fluorine-terminated TiN(111) with fluorine on every site that the next nitrogen layer would occupy, reaction F* + Hf(NMe2)4 → NMe2* + HfF(NMe2)3 (Hf(NMe2)4 = tetrakis(dimethylamido)hafnium), supercell area 0.93 nm², p_gas = 10 Pa by transition-state theory on rev-vdW-DF2//r2SCAN+rVV10 (remark: this method missed its lab check on sticking probabilities; crowded by its periodic images; the product isn't quite the equation's; the saddle may be that of another motion) -> log10 of the net rate per site in s⁻¹, ignoring competing reactions (150 °C) -21.2, log10 of the net rate per site in s⁻¹, ignoring competing reactions (250 °C) -18.2, log10 of the net rate per site in s⁻¹, ignoring competing reactions (350 °C) -16.1, log10 of the net rate per site in s⁻¹, ignoring competing reactions (450 °C) -14.6
a-HfO2 (6.7 OH/nm²), reaction Hf(NMe2)4 → HfC8H24N4(H)* (in which the surface's O-H bond parts, with what it took from the surface in brackets; Hf(NMe2)4 = tetrakis(dimethylamido)hafnium) at a full inhibitor layer of FC6H4NH2 (bound by FC6H4NH2 + OH* → C6H5NF* + H2O; 3.3 per nm²), less one molecule per cell,, supercell area 1.19 nm², p_gas = 10 Pa by transition-state theory on optB88-vdW//r2SCAN+rVV10 (remark: not checked against measurements; from a constrained structure, not a true saddle; one patch of a glass that a learned potential made; the product can fall back, so it assumes a further step that takes 1 s; with estimated vibrations) -> log10 of the net rate per site in s⁻¹, ignoring competing reactions (150 °C) -2.8, log10 of the net rate per site in s⁻¹, ignoring competing reactions (250 °C) -5.7, log10 of the net rate per site in s⁻¹, ignoring competing reactions (350 °C) -8.1